Calculated properties

LDA predicts that rhombohedral Bi6O8Te (No. 148) has a calculated VBM–CBM gap of 1.72 eV. r2SCAN+D3(BJ) gives monoclinic SnH2F2 (No. 15) an enthalpy of formation of -1.27 eV atom⁻¹. r2SCAN predicts that monoclinic Rh2NiAg3 (No. 12) has a calculated VBM–CBM gap of 0.00 eV. r2SCAN gives orthorhombic Au3Cu (No. 59) a unit-cell edge length a of 4.692 Å, a b of 5.593 Å, a length of lattice vector c of 4.932 Å, a ρ of 16.79 g/cc and a mean NN distance of 2.786 Å.